DFT results

Q: What does vdW-DF2 give for orthorhombic Ag2ZnCl4 (space group Fmm2, No. 42) (remark: doubtful: it includes the strain energy of another functional's geometry)?
A: The total energy with respect to the I-4-ordered phase is 13.92 meV/atom.

Q: What does r2SCAN0 give for MgAl2Se4 (space group I-42m) (remark: doubtful: it includes the strain energy of another functional's geometry)?
A: The total energy with respect to the I-4-ordered phase is 25.69 meV/atom.

Q: What does optB88-vdW give for tetragonal NaBaAgHfS4 (space group P-42c, No. 112) (remark: doubtful: it includes the strain energy of another functional's geometry)?
A: The total energy with respect to the I-4-ordered phase is 5.377 meV/atom.

Q: What does CAM-B3LYP give for orthorhombic Hg2SnSiP4 (space group Ama2, No. 40) (remark: doubtful: it includes the strain energy of another functional's geometry)?
A: The total energy with respect to the I-4-ordered phase is 61.65 meV/atom.

Task: estimate the r2SCAN+D3(BJ) result for monoclinic AgCdSbS4 (space group C2, No. 5) (C2 ordered phase) (remark: doubtful: it includes the strain energy of another functional's geometry).
Answer: total energy with respect to the I-4-ordered phase 155.1 meV/atom

Q: What does optB88-vdW give for orthorhombic CuGaSiSe4 (space group Ama2, No. 40) (remark: doubtful: it includes the strain energy of another functional's geometry)?
A: The total energy with respect to the I-4-ordered phase is 45.03 meV/atom.

Task: estimate the DFT-r2SCAN result for orthorhombic CdHgZn2S4 (space group Fmm2, No. 42).
Answer: total energy with respect to the I-4-ordered phase 12.33 meV/atom

Task: estimate the DFT (LDA) result for tetragonal Ag2CuNTe4 (space group I-42m, No. 121) (remark: doubtful: it includes the strain energy of another functional's geometry).
Answer: total energy with respect to the I-4-ordered phase 48.55 meV/atom

Q: What does DFT (LDA) give for Cu2CdSnSe4 (space group Ama2) (remark: doubtful: it includes the strain energy of another functional's geometry)?
A: The total energy with respect to the I-4-ordered phase is 52.91 meV/atom.

Q: What does DFT-HSE06 give for Li2InBS4 (space group Aem2) (remark: doubtful: it includes the strain energy of another functional's geometry)?
A: The total energy with respect to the I-4-ordered phase is 38.35 meV/atom.

Task: estimate the r2SCAN+rVV10 result for orthorhombic MgAg2GeSe4 (space group Ama2, No. 40) (remark: doubtful: it includes the strain energy of another functional's geometry).
Answer: total energy with respect to the I-4-ordered phase 11.60 meV/atom

Task: estimate the DFT-PBEsol result for CuAgAl2Te4 (space group Aem2).
Answer: total energy with respect to the I-4-ordered phase 35.46 meV/atom